* GaAsO4 [F-43m]: PBEsol ε(0) 5.7
* Mg2HfTiO6 [R3]: PBEsol ε(0) 17.0
* LaAlSe2 [Pmn21]: PBEsol (remark: doubtful) ε(0) 27.3
* Al3InPAsSb2 [Amm2]: r2SCAN+D3(BJ) (remark: doubtful) ε(0) 11.8
* SnC [P4_2/mnm], +1% uniaxial strain along [001]: r2SCAN+D3(BJ)-ATM (remark: doubtful) ε(0) 12.5
* AuPbCl3 [Pm], on the lattice of AgPbCl3: PBEsol ε(0) 9.4
* Ba2LaTaO6 [R-3]: r2SCAN ε(0) 44.7 [observed: Ba(La0.5Ta0.5)O3 (alloy): static permittivity = 27.1 (ceramic, at 8.7 GHz)]
* Cs2SbF5 [Cmcm]: r2SCAN ε(0) 7.2
* ZnInF5 [C2/c]: PBEsol ε(0) 9.7
* Mg2HfO4 [C2/m], -0.75% biaxial strain in the (100) plane: PBEsol ε(0) 13.4
* HgZnSi2P4 [I-4]: PBEsol ε(0) 14.5
* Cs3SeO4H [P-43m]: AM05 ε(0) 7.9
* ordered MgSb0.25As1.75 [P1]: PBEsol (remark: doubtful) ε(0) 11.8
* Mg2SeTe [I-42d], +2.4% biaxial strain in the (001) plane: r2SCAN ε(0) 7.3
* LaYO2Te [I4mm]: PBEsol ε(0) 22.0
* gamma-Si3N4 [Fd-3m]: r2SCAN+D3(BJ) ε(0) 11.8 [observed: Si3N4 (phase not stated): static permittivity = 7.6 (commercial sintered ceramic (IRBAS))]